HfMoTe2SeS (P-3m1), temperature: 300, doping: 20 / r2SCAN with spin-orbit coupling / conductivity effective mass at an electron concentration of 10²⁰ cm⁻³ and 300 K: 0.58 m_e / power factor S²σ at optimal electron doping at 300 K for a relaxation time of 10 fs: 9.4 μW/(cm K²) / best-axis power factor S²σ at optimal electron doping at 300 K for a relaxation time of 10 fs: 14.2 μW/(cm K²) / hole m*<sub>cond</sub> at p = 10²⁰ cm⁻³ and 300 K: 1.92 m_e